| formula | system | method | remark | result |
|---|---|---|---|---|
| a-InGaZnO4 (cooling rate 3 K/ps) | O atom (bonded to 2 In and 1 Ga; to 2 In and 2 Ga without the defect; 2.53 Å from the defect) at an O vacancy holding one H (charge -1; as H on metal; the missing O was bonded to 3 Ga; nearest metals Ga at 1.9 Å, Ga at 2.4 Å, Ga at 2.5 Å, Ga at 2.7 Å and Zn at 3.4 Å) | LAK on r2SCAN geometries | such values missed their lab check; a learned potential made the glass; it may ionize in a larger cell; metals trap two of the electrons, and in HSE06 such forms are almost never as stable as charge +1 | ¹⁷O quadrupole coupling constant (C_Q) 3.82 MHz |
| amorphous In-Zn oxide (In:Zn = 1:3) | O atom (bonded to 1 In and 3 Zn; 3.36 Å from the defect) at an O vacancy (charge +2; the missing O was bonded to 3 In and 1 Zn; nearest metals In at 2.0 Å, In at 2.2 Å, In at 2.6 Å, Zn at 2.8 Å and Zn at 2.9 Å) | DFT-r2SCAN | such values missed their lab check; a learned potential made the glass; includes a lasting rearrangement of the glass | ¹⁷O quadrupole coupling constant (C_Q) -2.99 MHz; η_Q 0.67 |
| amorphous In-Ga-Zn oxide (In:Ga:Zn = 2:1:3) | O atom (bonded to 2 In and 2 Zn; to 3 In and 2 Zn without the defect; 2.82 Å from the defect) at an O vacancy holding one H (charge +1; as H on metal; the missing O was bonded to 1 In and 2 Zn; nearest metals Zn at 2.0 Å, Zn at 2.2 Å, In at 2.5 Å, Zn at 3.0 Å and In at 3.1 Å) | DFT-r2SCAN | such values missed their lab check; a learned potential made the glass | ¹⁷O quadrupole coupling constant (C_Q) -2.55 MHz; η_Q 0.37 |
| amorphous In-Ga-Zn oxide (In:Ga:Zn = 1:1:4) | O atom (bonded to 1 In and 3 Zn at 1.97 to 2.12 Å), defect-free, quenched sample 3 | DFT-r2SCAN | such values missed their lab check; a learned potential made the glass | ¹⁷O quadrupole coupling constant (C_Q) 2.16 MHz; η_Q 0.81 |
| a-In–Ga–Zn–O with cation ratio In:Ga:Zn = 3:1:1 | O atom (bonded to 3 In and 1 Zn at 2.07 to 2.15 Å), undefected host, quenched structure no. 4 | r2SCAN with semicore states | such values missed their lab check; a learned potential made the glass | ¹⁷O quadrupole coupling constant (C_Q) 2.86 MHz |
| a-Ga2O3 | O atom (bonded to 3 Ga at 1.82 to 2.00 Å), undefected host, quenched structure no. 4 | HSE06 on r2SCAN geometries | such values missed their lab check; a learned potential made the glass | ¹⁷O quadrupole coupling constant (C_Q) 3.92 MHz |
| a-In–Ga–Zn–O with cation ratio In:Ga:Zn = 2:2:1 | O atom (bonded to 1 Ga and 2 Zn; 3.84 Å from the defect) at interstitial H (charge +1; as a hydroxyl; nearest metals Ga at 2.5 Å, Ga at 2.5 Å, In at 2.6 Å, Ga at 2.7 Å and In at 3.1 Å) | LAK on r2SCAN geometries | such values missed their lab check; a learned potential made the glass | ¹⁷O quadrupole coupling constant (C_Q) 4.93 MHz |
| a-In–Ga–Zn–O with cation ratio In:Ga:Zn = 2:3:1 | O atom (bonded to 2 In and 1 Ga; 3.54 Å from the defect) at interstitial H (charge -1; as a hydroxyl; nearest metals Ga at 2.5 Å, Ga at 2.7 Å, In at 2.8 Å, In at 3.0 Å and Ga at 3.2 Å) | DFT-r2SCAN | such values missed their lab check; a learned potential made the glass; it may ionize in a larger cell; metals trap two of the electrons, and in HSE06 such forms are almost never as stable as charge +1 | ¹⁷O quadrupole coupling constant (C_Q) 5.42 MHz; η_Q 0.24 |